Simulation summary

1. tetragonal Y2Ni3CuGe4 (P-4m2): r2SCAN electric field gradient (EFG) Vzz at yttrium nuclei 2.54 ×10²¹ V/m², asymmetry parameter of the electric field gradient at Y 0.28, electric field gradient (EFG) Vzz at copper nuclei 0.26 ×10²¹ V/m², asymmetry parameter of the electric field gradient at Cu 0.00, magnitude of CQ(Cu) 1.37 MHz, max. NQR freq. (Cu) 0.683 MHz